DFT results

We ran r²SCAN+rVV10 on a surface As atom (bonded to 3 Ga, and to Al of the adsorbate; 0.1 Å below the adsorbate-free surface's top heavy atom; one of 2 alike) beside the adsorbed product of the step AlMe3 → AlMe2* + Me* on GaAs(110) (clean surface) (adsorption density 0.74 nm⁻²) (remark: the product may have lower forms) and found that its length of the shortest arsenic–gallium bond is 2.40 Å, its maximum As–Ga bond length is 2.58 Å and its d(As–Al_ads) is 2.56 Å.